Calculated properties

| Formula | Space group | Theory | Plasma frequency [eV] | Rms Fermi velocity [×10⁵ m/s] | Resistivity times mean free path [×10⁻¹⁶ Ω m²] | Lowest plasma frequency [eV] | Highest plasma frequency [eV] | Resistivity times mean free path along best axis [×10⁻¹⁶ Ω m²] |
|---|---|---|---|---|---|---|---|---|
| Ti2RhAu | P4/mmm | r2SCAN | 3.87 | 3.43 | 12.7 | 2.84 | 4.30 | 10.5 |